Simulation summary

formula & space group & case & method & remark & result & lab value \\
\hline
rock-salt SnSe(1 1 0) & - & d$_{slab}$ = 10.5 Å & SevenNet-l3i5 (machine-learned potential) & - & surface energy 0.32 J/m2 & - \\
zinc-blende AlSb(1 1 0) & - & d$_{slab}$ = 13.1 Å & vdW-DF-C09 & - & ionization energy 4.77 eV & ionisation energy = 5.15 eV (single crystal, (110) face, photoelectric threshold) \\
Al & - & (10$\bar{1}$0)-cut slab, ~7 Å thick, outermost Al replaced by Ag & PW91 & doubtful & density of states within about 0.2 eV of the Fermi level 0.406 states/eV per atom & - \\
ordered Zr$_{0.5}$Ti$_{0.5}$SiO$_4$ & P$\bar{4}$m2, #115 & - & LAK & - & energy of formation -3.19 eV/atom & - \\
NbMo3S8 & P-6m2 & - & optB88-vdW & - & density of states within about 0.4 eV of the Fermi level 0.189 states/eV per atom & - \\
Ge$_{31}$P & I$\bar{4}$3m, #217 & - & GFN1-xTB (tight binding) & - & density of states within about 0.4 eV of the Fermi level 0.205 states/eV per atom & - \\
Mn-Fe-Pt compound MnFePt & P3m1, #156 & (11$\bar{2}$0) slab, d$_{slab}$ = 6.4 Å & LDA & doubtful & surface energy 2.86 J/m2 & - \\
lead germanide PbGe$_7$ & P3m1, #156 & - & GFN1-xTB (tight binding) & - & density of states within about 0.4 eV of the Fermi level 0.116 states/eV per atom & - \\
indium aluminum arsenide In$_2$AlAs$_3$ & Imm2, #44 & (0 1 0) slab, d$_{slab}$ = 18.9 Å & HSE06@PBE & - & computed band gap 1.41 eV & - \\
Ir-Ru compound IrRu$_3$ & Imm2, #44 & - & PET-OMAD-S (machine-learned potential) & - & energy of formation -0.03 eV/atom & - \\
TiNiSi & F-43m & (110) surface, 5.9 Å film & GGA-PBEsol & - & surface energy 2.62 J/m2 & - \\
ordered TiW$_{0.5}$Mo$_{0.5}$S$_4$ & P3m1, #156 & As substituting for S (site 5 of 8), 1 out of 24 & LDA & - & density of states within about 0.4 eV of the Fermi level 0.339 states/eV per atom & - \\